compound  space group  system  theory  remark  N(EF) [states/(eV atom)]
Ni2Si  Pnma  Si randomly substituted for Ni, 9% of Ni sites, equivalent to 6.2 per 100 total lattice sites  r2SCAN on PBEsol geometries  -  0.38
MoP  P-6m2  unsupported 3.08-nm-thick nanosheet with (10-10) faces, made, asymmetric slab of 22 atomic layers, P-terminated top surface  PBEsol on rescaled r2SCAN geometries  -  0.467
NiSi2  Fm-3m  C atoms dispersed at random in the lattice interstices, defect-to-lattice-site ratio 12.1:100  GGA-PBEsol  the lattice partly rebuilt itself on relaxing; a cell changed shape, which a film might not allow  0.26
Au  Fm-3m  free-standing wire, 1.47 nm across and running along [111],, periodic cell containing 69 atoms  PBEsol on rescaled r2SCAN geometries  -  0.367
Co  P6_3/mmc  free-standing wire, 0.87 nm across and running along [2-1-10],, periodic cell containing 14 atoms  GGA-PBEsol  -  1.12
PtSi  Pnma  randomly placed Pt atoms on Si sites, 6.0 per 100 lattice sites, or 12% of the Si sites  GGA-PBEsol  the perfect host distorts too; a cell changed shape, which a film might not allow  0.29
Rh  Fm-3m  free-standing wire, 1.21 nm across and running along [100],, periodic cell containing 32 atoms  r²SCAN  magnetic here, unlike the bulk, perhaps spuriously; functionals differ widely on its moments  1.43
Ta  Im-3m  free-standing wire, 1.52 nm across and running along [100],, periodic cell containing 33 atoms  r²SCAN  a slightly lower magnetic state may exist  1.17